[WC] ZrHfCTe [#187]: N(E) within ~0.2 eV of E_F = 0.232 states/eV per atom
[DFT (r2SCAN)] Sn2Ir2Cd [#164], +1% equibiaxial strain in (0001): N(E) within ~0.2 eV of E_F = 0.401 states/eV per atom, energy difference ΔE with respect to the unstrained lattice = 2.470 meV per atom, avg. in-plane stress (+ = tension) = 1.981 GPa